Pd_4 cluster on the clean RuO2(110) surface, lowest-energy structure found, unreacted with the surface by r2SCAN+rVV10 (remark: this method missed its lab check; the slab's magnetism may be an artefact; this method wrongly makes the bulk metal magnetic) => energy per atom relative to the bulk metal 1.13 eV
Pt3 cluster on H-terminated Si(111) (one H per top Si atom), lowest-energy structure found, surface reactions included by rev-vdW-DF2 (remark: the same calculation in r2SCAN+rVV10 missed its lab check; it reacts with the surface, and a lower structure may well be missing) => energy per atom relative to the bulk metal 0.76 eV